Simulation summary

Crystal & Method & Remark & Ea relative to separately adsorbed reactants [eV] \\
\hline
the reaction Ni(C2H5)Cl* + H* → NiCl* + C2H6* on Al/Ni-terminated NiAl(110) & RPBE//rev-vdW-DF2 & the saddle is only one stage's, and another may be higher; DFT didn't follow the whole path & 0.29 \\
reaction MoCp2Cl2* + Si* → MoCp2Cl* + SiCl* on Mo(110) & RPBE//rev-vdW-DF2 & the barrier may be too low, as DFT didn't follow the whole path; the barrier may be far too high, as the path may not begin at the reactant's lowest pose & 0.73 \\